Within r2SCAN+rVV10, the reaction Ga-O + H2S → Ga-SH + H-O of one molecule with one Ga-O bond in non-crystalline Ga2O3 (after reaction at a single typical 1.88 Å bond, target Ga originally 4-fold coordinated by O, leaving O 3-fold by Ga at 123° and 136° to the bond) (remark: a learned potential made the glass; other bonds change too; the molecule falls apart with no barrier) is found to have a Bader effective charge of the Ga being attacked of 1.83 e, a leaving O Bader charge of -1.32 e, a net Bader charge on the reacting molecule's S of -0.38 e and a Bader charge q(H) of the transferred atom of 0.64 e.